Computed values

Task: estimate the r2SCAN+rVV10 result for Y2CuInO5 (space group P3m1).
Answer: calculated density 5.924 g/cm^3, average nearest-neighbor distance 2.168 angstrom, lattice parameter a 3.447 angstrom, lattice constant c 11.88 angstrom and ⟨d⟩ from the Y site to its 3 NNs 2.136 angstrom

Q: What does r²SCAN give for MnPtCoSn (space group F-43m)?
A: The calculated density is 11.56 g/cm^3, the average nearest-neighbor distance is 2.712 angstrom, the lattice parameter a is 6.264 angstrom and the ⟨d⟩ from the Pt site to its 8 NNs is 2.712 angstrom.

Task: estimate the r²SCAN result for K2AgMnBr6 (space group C2/m) (spins alternating (001) planes).
Answer: calculated density 4.001 g/cm^3 and average nearest-neighbor distance 2.694 angstrom

Q: What does HSE06 give for Rb2CaMgSb2 (space group I4mm)?
A: The calculated density is 3.519 g/cm^3, the average nearest-neighbor distance is 3.277 angstrom, the lattice parameter a is 10.28 angstrom and the lattice constant c is 17.11 angstrom.

Q: What does GGA-PBEsol give for Co4CuIn5 (space group P4/mmm)?
A: The calculated density is 9.739 g/cm^3, the average nearest-neighbor distance is 2.676 angstrom, the lattice parameter a is 3.086 angstrom, the lattice constant c is 15.64 angstrom and the average distance from the In site to the atoms in its nearest-neighbour shell is 2.765 angstrom.

Q: What does GGA-PBEsol give for Mn4Pt2Pd2CoNi3 (space group I4mm)?
A: The calculated density is 11.42 g/cm^3, the average nearest-neighbor distance is 2.513 angstrom, the lattice parameter a is 3.922 angstrom, the lattice constant c is 20.00 angstrom and the ⟨d⟩ from the Pt site to its 13 NNs is 2.758 angstrom.

Q: What does GGA-PBEsol give for Mn8CoNi3Al4 (space group P-43m) (+1.6% uniaxial strain along [110]) (remark: doubtful)?
A: The calculated density is 7.036 g/cm^3, the average nearest-neighbor distance is 2.454 angstrom, the shortest Co–neighbor distance in the first coordination shell is 2.445 angstrom, the distance from Co to its farthest first-shell neighbor is 2.473 angstrom and the average strain perpendicular to the loading direction is -0.522 %.

Task: estimate the r²SCAN result for SiGe4 (space group R-3m).
Answer: calculated density 4.762 g/cm^3, average nearest-neighbor distance 2.427 angstrom, lattice parameter a 3.975 angstrom, lattice constant c 48.70 angstrom and ⟨d⟩ from the Si site to its 4 NNs 2.408 angstrom